Computed values

We ran HSE on Co1 I1 O8 Sc2 (space group Cmmm, No. 65) and found that its computed VBM–CBM gap is 3.23 eV.
We ran r²SCAN on Ac2 K3 O6 Sr1 (space group C2/m, No. 12) and found that its computed E_CBM − E_VBM in the gapped spin channel is 4.24 eV.
When C7H4S3 (space group C2/c, No. 15) is calculated with r2SCAN+rVV10, the elastic modulus c46 is -1.2 GPa.
When Ba3 Er4 O9 (space group R32, No. 155) is calculated with r²SCAN (remark: 4f levels left out), the bandgap pressure coefficient αP is 26.9 meV/GPa, the computed ∂Eg/∂(ln V) is -3.14 eV, the computed volume deformation potential of the minimum direct band gap is -3.14 eV and the bulk modulus under hydrostatic loading is 117 GPa.
We ran r2SCAN+U on Ba1 Fe4 O7 Yb1 (space group P21, No. 4) and found that its bandgap pressure coefficient αP is 6.7 meV/GPa, its computed ∂Eg/∂(ln V) is -0.77 eV, its computed volume deformation potential of the minimum direct band gap is -1.00 eV, its volume dependence of the magnetic moment, ∂ln m/∂ln V is 0.09 and its bulk modulus under hydrostatic loading is 114 GPa.
When Cl6 Er1 In1 Sn1 (space group P312, No. 149) is calculated with r2SCAN+rVV10, the ΔE(VB1–VB2) is 0.91 eV.
We ran r²SCAN on Ca1 Ge2 Rh1 (space group Immm, No. 71) and found that its real part of the dielectric function at 633 nm is -3.2 and its dielectric loss factor ε″ at 633 nm wavelength is 14.
We ran r2SCAN+rVV10 on C8H10Cd2N4O10S (space group P-1) and found that its ratio of bulk to shear moduli (K/G) is 2.26, its P-wave velocity VP is 3.64 km/s, its vt is 1.92 km/s, its vm is 2.14 km/s, its Debye temperature is 292 K and its glass limit of κ_lat is 0.87 W m⁻¹ K⁻¹.
We ran r²SCAN on Al1 Pt2 Y1 (space group Pnma, No. 62) and found that its interband imaginary permittivity ε″ at 0.5 eV is 56, its interband imaginary permittivity ε″ at 0.75 eV is 36, its interband imaginary permittivity ε″ at 1 eV is 29, its interband imaginary permittivity ε″ at 1.25 eV is 21, its interband imaginary permittivity ε″ at 1.5 eV is 18 and its interband imaginary permittivity ε″ at 2 eV is 25.
When spinel Ni2CoS4 is calculated with r²SCAN, the unscreened Drude ħω_p is 2.73 eV, the lowest-energy plasmon is 21.89 eV, the fraction of incident sunlight absorbed by an opaque specimen is 51 %, the VLT (10 nm film) is 28 % and the average imaginary part of the interband relative permittivity (800–2500 nm) is 22.
We ran r²SCAN on Cu2 Pd8 Ti1 (space group C2/m, No. 12) and found that its interband imaginary permittivity ε″ at 3 eV is 14 and its interband imaginary permittivity ε″ at 5 eV is 5.4.
We ran HSE on AgPtPuO6 (space group P-31c) and found that its computed VBM–CBM gap is 0.98 eV.